formula; method; remark; 0 K thermochemical threshold energy [eV]
gas-phase ion-pair formation e⁻ + HfCl4(PMe3) → HfCl3(PMe3)⁺ + Cl⁻ + e⁻; r2SCAN-D4//ωB97X-D3(BJ); not checked against measurements; 6.98